Calculated properties

Calculations on Cd4ZnS2Te3 (space group #160) with HSE12 yield a computed minimum vertical band gap of 1.200 eV.

Calculations on LiSiNO (space group R3m) with DFT (PBEsol) yield a computed minimum vertical band gap of 4.570 eV.

With HSE06 hybrid DFT, we obtain for RbPS3 (space group #71) a computed minimum vertical band gap of 2.982 eV.

With GFN1-xTB (tight binding), we obtain for ZrS2 (space group #87) a computed minimum vertical band gap of 0.930 eV.

Calculations on AlB2P2As (space group #44) with PBE0 yield a computed minimum vertical band gap of 1.783 eV.

Calculations on CaCu2GeTe4 (space group #121) (-2.4% biaxial strain in the (100) plane) with DFT-LDA yield a computed minimum vertical band gap of 0.742 eV.

Calculations on AuAgCs2Te2 (space group #187) (+1% uniaxial strain along [0001]) with r²SCAN50 yield a computed minimum vertical band gap of 2.646 eV, a strain energy of 0.380 meV/atom and a uniaxial stress (tension positive) of 0.336 GPa.

Calculations on SnIn5Sb3Te (space group #1) (-1.2% uniaxial strain along [010]) with r2SCAN meta-GGA (remark: doubtful: the gap is so narrow that the bands may be crossed or inverted) yield a computed minimum vertical band gap of 0.052 eV.

Calculations on SnMgO3 (space group #11) (+3% biaxial strain in the (001) plane, other dimensions held) with optB88-vdW yield a computed minimum vertical band gap of 1.575 eV.

Calculations on Mg3BN3 (space group #123) with HSE06 hybrid DFT yield a computed minimum vertical band gap of 1.494 eV.

With HSE06 hybrid DFT, we obtain for SrCa3O4 (space group Pm-3m) (+1% biaxial strain in the (001) plane) a computed minimum vertical band gap of 4.945 eV.

With r2SCAN meta-GGA, we obtain for BeMg3Te4 (space group Cm) (-1.5% uniaxial strain along [010], other dimensions held) a computed minimum vertical band gap of 2.872 eV.

With evGW0@r²SCAN, we obtain for Sn2O3 (space group #12) (+2% biaxial strain in the (001) plane, other dimensions held) a computed minimum vertical band gap of 3.428 eV.

Measurements on ZnTe (F-43m) find a band gap of 2.26 eV (cubic, 300 K). With RS-DDH, we obtain for ZnTe a computed minimum vertical band gap of 2.131 eV.

With HISS, we obtain for AlGaN2 (space group #8) a computed minimum vertical band gap of 5.356 eV.

Calculations on Mg2SSe (space group #166) (at 5 GPa) with DFT (PBEsol) yield a computed minimum vertical band gap of 2.883 eV.